According to LDA (VWN), hcp copper (+0.8% biaxial strain parallel to (0001)) has a DOS near E_F (about ±0.2 eV) of 0.321 states/eV per atom and an avg. Fermi velocity v_F of 10.01 10⁵ m/s.
According to LAK, Pb2SnGe [P-4m2] has a DOS near E_F (about ±0.2 eV) of 0.207 states/eV per atom and an avg. Fermi velocity v_F of 6.355 10⁵ m/s.
At the DFT (LDA) level, rock-salt cadmium(II) telluride shows a DOS near E_F (about ±0.2 eV) of 0.474 states/eV per atom and an avg. Fermi velocity v_F of 5.715 10⁵ m/s.
At the DFT-PBEsol level, TiMoRu2 [P4/mmm] (on the lattice of TiTaRu2) shows a DOS near E_F (about ±0.2 eV) of 0.900 states/eV per atom and an avg. Fermi velocity v_F of 3.289 10⁵ m/s.
At the DFT-PBEsol level, Hf4GaAlC2 [P-6m2] (same cell size and shape as Ti4GaAlC2) shows a DOS near E_F (about ±0.2 eV) of 0.374 states/eV per atom.
At the DFT-PBE level, L12 ZnPt3 [Pm-3m] shows a DOS near E_F (about ±0.2 eV) of 0.857 states/eV per atom and an avg. Fermi velocity v_F of 4.461 10⁵ m/s.
At the DFT-PBEsol level, Mn2ZnAl [P4/mmm] (-0.8% uniaxial strain along [001]) shows a DOS near E_F (about ±0.2 eV) of 0.686 states/eV per atom, an avg. Fermi velocity v_F of 3.671 10⁵ m/s, a spin polarisation in the vicinity of the Fermi level of -47.59 %, a max. atomic spin moment m_s of 2.445 μB, a ΔE vs. the undeformed cell of 0.403 meV atom⁻¹ and a uniaxial normal stress (compression negative) of -0.709 GPa.
At the DFT-PBEsol level, TiTaO4 [Cmmm] (same cell size and shape as YTaO4) shows a DOS near E_F (about ±0.2 eV) of 0.643 states/eV per atom, a spin polarisation in the vicinity of the Fermi level of 80.29 % and a max. atomic spin moment m_s of 0.727 μB.
At the TPSS level, CSi9 [I-4m2] (remark: doubtful) shows a DOS near E_F (about ±0.2 eV) of 0.039 states/eV per atom.
At the revTPSS level, CdC2Se2 [Pc] (remark: doubtful) shows a DOS near E_F (about ±0.2 eV) of 0.058 states/eV per atom.
According to DFT-PBE, Hf2ZrTi2N5 [Imm2] (+0.8% biaxial strain parallel to (100)) has a DOS near E_F (about ±0.2 eV) of 0.404 states/eV per atom, a ΔE vs. the undeformed cell of 2.268 meV atom⁻¹ and a mean in-plane normal stress in the tension-positive convention of 4.193 GPa.
At the TPSS level, Pd2Ni2GeSi3 [Pm] (-0.75% biaxial strain parallel to (010)) shows a DOS near E_F (about ±0.2 eV) of 0.257 states/eV per atom.
At the DFT-PBE level, RhAgCu4 [Cm] shows a DOS near E_F (about ±0.2 eV) of 0.487 states/eV per atom.
According to DFT (LDA), TiFePt2Ni4 [Pmmm] has a DOS near E_F (about ±0.2 eV) of 0.684 states/eV per atom, a spin polarisation in the vicinity of the Fermi level of -31.69 % and a max. atomic spin moment m_s of 2.950 μB.
According to SCAN, Pt2Al3 [P-3m1] has a DOS near E_F (about ±0.2 eV) of 0.166 states/eV per atom.
At the DFT-PBEsol level, YHf2Nb [Pmm2] shows a DOS near E_F (about ±0.2 eV) of 1.024 states/eV per atom and an avg. Fermi velocity v_F of 2.676 10⁵ m/s.